DFT results

Cr-jarosite Cr3H6KO14S2
functional: the RPA on the spins' coupling (on r2SCAN+U's orbitals)
remark: too small to rank the orders
E_AFM − EFM (RPA): -5 meV per magnetic atom

WC-type HfS (space group P-6m2)
functional: DFT-r2SCAN
atomic volume: 17.1 Å3/atom